Crystal	Space group	System	Method	Remark	Result
slab of GaN with SiO2-covered polar faces	-	Ga atom (bonded to 2 O at 1.78 to 1.95 Å and 2 N at 1.92 to 1.93 Å; 2.0 Å from the defect's centre; 0.7 Å into the GaN from the interface at the Ga face (0001) of GaN) at an N vacancy (charge -1; 1.3 Å into the GaN from the interface at the Ga face (0001) of GaN) in a stack	r²SCAN ΔSCF on HSE06 geometries	atoms' shifts narrowly missed their lab check; one small model of the interface; atoms move off their sites	core-level Ga 2p binding-energy shift (relative to the same atom without the defect) -0.28 eV
cubic diamond (carbon)	-	substitutional beryllium dopant adjacent to the carbon self-interstitial (Be_C–C_i), most favourable atomic arrangement for each defect charge	HSE06	the spin is unsure	change in formation energy at a hydrostatic volume change of -1.5% (charge -2, Fermi level at the valence band top) 604 meV; change in formation energy at a hydrostatic volume change of +1.5% (charge -2, Fermi level at the valence band top) -596 meV; change in formation energy at -2% biaxial strain in the (001) plane in the most favourable orientation (charge -2, Fermi level at the valence band top) 481 meV; change in formation energy at +2% biaxial strain in the (001) plane in the most favourable orientation (charge -2, Fermi level at the valence band top) -2606 meV; change in formation energy at -1% strain under uniaxial stress along [110] in the most favourable orientation (charge -2, Fermi level at the valence band top) 59 meV; change in formation energy at +1% strain under uniaxial stress along [110] in the most favourable orientation (charge -2, Fermi level at the valence band top) -670 meV
the reaction Al(CH3O)Cl* → Al(CH3O)* + Cl* on Al-terminated D023-ZrAl3(110)	-	-	rev-vdW-DF2	this method missed its lab check	activation barrier from the adsorbed reactant 0.66 eV
gallium zinc oxide (amorphous, 1 Ga per 1 Zn)	-	O atom (bonded to 1 Ga and 3 Zn; 3.27 Å from the defect) at an O vacancy (charge +2; the missing O was bonded to 2 Ga and 2 Zn; nearest metals Ga at 1.8 Å, Ga at 2.0 Å, Zn at 2.1 Å, Zn at 2.6 Å and Zn at 3.4 Å)	r2SCAN	such values missed their lab check; a learned potential made the glass	quadrupole coupling C_Q of ¹⁷O 2.09 MHz; field-gradient asymmetry η 0.54
amorphous InGaZnO4 with 6.9 OH per nm²	-	band of the Ga-O stretch of OH bonded to Ga (one mode per cell) at the reacting site before the step O-H* + O-SiH2(NHtBu)* → (O)2SiH2* + tBuNH2 (earlier: SiH2(NHtBu)2 binds at O-H and loses NHtBu as tBuNH2), 1.2 nm² cell	PBEsol	not checked against measurements; one small patch, and a learned potential made the glass; rough, from few k-points	infrared intensity (per cell, summed over both in-plane directions) 200 km/mol
amorphous 3:1:1 indium-gallium-zinc oxide	-	O atom (bonded to 3 In and 1 Zn; 2.79 Å from the defect) at an O vacancy with one H 2.9 Å away (charge -1; as H on metal; the missing O was bonded to 2 In, 1 Ga and 1 Zn; the metals nearest to the vacant site are In at 1.4 Å, Ga at 1.7 Å, In at 2.5 Å, Zn at 2.5 Å and In at 3.6 Å)	LAK on r²SCAN geometries	such values missed their lab check; a learned potential made the glass; metals trap two of the electrons, and in HSE06 such forms are almost never as stable as charge +1	quadrupole coupling C_Q of ¹⁷O 2.64 MHz
bare Ge(100)-p(2×2), buckled-dimer reconstruction	-	reaction SiCl4 → SiCl3* + Cl* (dissociative adsorption), surface cell area 1.28 nm²	transition-state theory on RPBE//r²SCAN+rVV10	r2SCAN+rVV10 missed its lab check on barriers	log10 of the rate of crossing the barrier in s⁻¹ (from the gas at 1 Torr, per free site, 100 °C) -11.9; log10 of the rate of crossing the barrier in s⁻¹ (from the gas at 1 Torr, per free site, 200 °C) -9.1; log10 of the rate of crossing the barrier in s⁻¹ (from the gas at 1 Torr, per free site, 300 °C) -7.2; log10 of the rate of crossing the barrier in s⁻¹ (from the gas at 1 Torr, per free site, 400 °C) -5.9
Pd in place of one Nb atom 1.2 Å below the Si-terminated NbSi2(10-12) surface	-	-	BEEF-vdW on rescaled rev-vdW-DF2 geometries	the same calculation in rev-vdW-DF2 missed its lab check on pure metals	substitution energy (Pd taken from solid Pd, Nb returned to solid Nb) 0.56 eV; segregation energy (from the like site 4.1 Å deep, negative if this site is favored) -1.29 eV
rutile-phase TiO2 in which, per 16 formula units, W occupies 2 of the Ti sites and 1 Ti site is left empty	-	most stable configuration found, relaxed to zero stress, Fmm2, undistorted rutile cell axes a ≤ b	PBEsol	not checked against measurements; functionals disagree on whether it's polar; undoped rutile TiO2 comes out much too soft; includes local shifts around the defects	mean polar displacement of Ti along a 0.000 Å; mean polar displacement of Ti along b 0.000 Å; mean polar displacement of Ti along c 0.026 Å
monoclinic gallium sesquioxide	-	fluorine replacing oxygen adjacent to a gallium-site vacancy (FO–VGa), CN(Ga site) = 4 O at 1.84 Å on average, CN(O site) = 3 Ga at 1.91 Å on average, total moment 1 μ_B in the -1 charge state and 0 μ_B in the -2 charge state, using the metastable structure of the -2 charge state	HISS + one-dimensional multiphonon theory with HSE06 coupling	such values missed their lab check badly, and real capture can be far faster	direct multiphonon capture cross-section at 300 K (electron capture at charge -1) 1.3e-19 cm²
wurtzite gallium mononitride	-	lithium replacing gallium adjacent to manganese replacing gallium (LiGa–MnGa), charge 0, spin 1, about Cs symmetry, nucleus: N with 1 Mn at 1.71 Å, 2 Ga at 2.00 Å and 1 Li at 2.27 Å, 1.71 Å from the atom with the most spin	HSE06	-	principal ¹⁴N hyperfine value (smallest in size) -0.57 MHz; principal ¹⁴N hyperfine value (middle in size) -2.32 MHz; principal ¹⁴N hyperfine value (largest in size) -8.13 MHz; core-polarization part of the isotropic ¹⁴N hyperfine coupling 2.50 MHz
monoclinic HfO2	P21/c	F on O's site next to Y on Hf's site, charge +1, spin 1/2, on the O site with 3 Hf at a mean 2.08 Å, about C1 symmetry, nucleus: Y with 6 O at 2.15 to 2.40 Å and 1 F at 2.23 Å, part of the defect, 2.4 Å from the atom with the most spin	DD-PBE0 on HSE06 geometries	the isotropic part lacks core polarization	isotropic ⁸⁹Y hyperfine coupling a 1.05 MHz; axial ⁸⁹Y hyperfine coupling b (A∥ = a + 2b) -1.06 MHz
bare Rh(111)	-	ordered monolayer of the thiol C11H24OS (R-SH → RS* + ½ H2, R = 11-hydroxyundecyl), 5.36 molecules per nm², 1 per cell	rev-vdW-DF2	not checked against measurements	reaction energy per molecule (from the uncoated surface and the gas, negative if favourable) -2.73 eV; reaction energy per area (from the uncoated surface and the gas, negative if favourable) -14.7 eV/nm²; work function of the uncoated surface 5.46 eV
wurtzite ZnO	P63mc	Cu on Zn's site next to Na on Zn's site, charge 0, spin 1, about Cs symmetry, nucleus: Cu with 4 O at 1.84 to 1.93 Å, part of the defect and with the most spin	HSE06	not checked against measurements	quadrupole coupling eQVzz/h of ⁶³Cu 52.9 MHz; field-gradient asymmetry η 0.87
anatase titanium(IV) oxide	I41/amd, #141	yttrium replacing titanium (YTi), spin state with total moment 2 μB for defect charge +1 and 1 μB for defect charge 0	HISS	the same atoms are lower as another defect; the host itself traps this carrier about as well; this method missed its lab check	transition level above valence band (+1/0) 1.49 eV; transition level below conduction band (+1/0) 2.98 eV
diamond (Fd-3m) with As_C defects at a concentration of 5.5×10²¹ cm⁻³ (site fraction 3.12%)	-	neutral dopants arranged periodically, fixed undoped r2SCAN cell, without spin-orbit interaction	TASK on r²SCAN geometries	not checked against measurements	number of free electrons per dopant 1